First-principles data

With LAK on r²SCAN geometries, we obtain for an O atom (bonded to 2 In and 1 Zn; 3.26 Å from the defect) at an O vacancy (charge 0; the missing O was bonded to 1 In and 2 Zn; nearest metals Zn at 1.8 Å, In at 1.8 Å, Zn at 1.8 Å, In at 3.4 Å and In at 3.4 Å) in non-crystalline In–Ga–Zn oxide with [In]:[Ga]:[Zn] = 1:3:2 (remark: such values missed their lab check; a learned potential made the glass) a C_Q(¹⁷O) of 4.96 MHz.